First-principles data

Compound & Space group & Case & Functional & Remark & Result \\
\hline
amorphous InGaZnO4 with a low mass density of 4.75 g cm⁻³ & - & O atom (bonded to 1 In and 2 Ga; 2.99 Å from the defect) at an O vacancy (charge 0; the missing O was bonded to 1 In and 2 Ga; nearest metals In at 1.6 Å, Ga at 1.6 Å, Ga at 2.5 Å, Ga at 3.3 Å and Ga at 3.6 Å) & r2SCAN meta-GGA & such values missed their lab check; a learned potential made the glass; includes a lasting rearrangement of the glass; the sign means little, as η is near 1 & C_Q(¹⁷O) 5.17 MHz; ηQ 0.97 \\
gaseous SiHFBr & - & name: bromofluorosilyl radical & ωB97M-V//ωB97X-D3(BJ) & - & first adiabatic ionization energy 7.82 eV \\
Cu (copper) & Fm-3m & substitutional iron atom (Fe(Cu)) & RPBE + defect scattering theory & - & residual resistivity per atomic percent in the dilute limit 6.93 μΩ cm per at.% \\
bare Ru(0001) slab & - & reaction [C4H9S]* + HfCl4 → Cl* + [C4H9S]HfCl3 at a full inhibitor layer of butanethiol (bound by BuSH → C4H9S* + ½ H2; 5.7 per nm²), supercell area 1.57 nm², p_gas = 10 Pa & transition-state theory on rev-vdW-DF2//r2SCAN+rVV10 & not checked against measurements; from a constrained structure, not a true saddle; the top may be a constrained point on the way into the layer; with estimated vibrations & Arrhenius activation energy at 250 °C, relative to the adsorbed state 2.59 eV; common logarithm of the forward reaction rate coefficient (per second, from the adsorbed state) at 250 °C -12.0; log10 of the reaction probability at 250 °C -26.7 \\
a-HfO2 with an areal fluorine density of 6.7×10¹⁴ cm⁻² & - & ligand transfer F* + Zn(C2H5)2 → C2H5* + ZnF(C2H5), which hands C2H5 to a top Hf atom (originally bonded to 5 F and 1 O), simulation cell with a 1.19 nm² cross-section parallel to the surface & transition-state theory on r2SCAN+rVV10 & this method missed its lab check on barriers; a higher saddle may lie on the way; one patch of a glass that a learned potential made; the barrier may be largely the molecule's release from another site; the products lie above the transition state; the surface is metastable, as it has a lower form & log10 of the rate constant (s⁻¹) from the adsorbed state at 150 °C -1.3; log10 of the rate constant (s⁻¹) from the adsorbed state at 250 °C 1.2; log10 of the rate constant (s⁻¹) from the adsorbed state at 350 °C 2.9 \\
gas-phase dissociative ionization e⁻ + AlH(SMe) → Al(SMe)⁺ + H + 2 e⁻ & - & - & CCSD(T)//ωB97X-D3(BJ) & not checked against measurements & thermodynamic threshold energy at 0 K 10.08 eV \\
B1 magnesia & - & hydrogen interstitial adjacent to oxygen-site nitrogen (H(i)–N(O)), lowest-energy configuration for each charge state & DD-r2SCAN & not checked against measurements & E(0/+1) - E_VBM 1.87 eV; pressure coefficient of ε(+1/0) − EV -8 meV/GPa; pressure coefficient of the energy separation from the (+1/0) level up to the CBM 72 meV/GPa \\
pseudomorphic Co on monolayer h-BN & - & 3-ML overlayer & r2SCAN+rVV10 & - & work function Φ 4.95 eV; minimum first-layer–substrate N distance 2.16 Å; mean Bader charge per first-layer atom 0.07 e; layer-resolved Hirshfeld spin moment per atom of the top layer, absolute value 1.81 Bohr magnetons; first moment of the top layer's d-projected DOS relative to EF -1.58 eV \\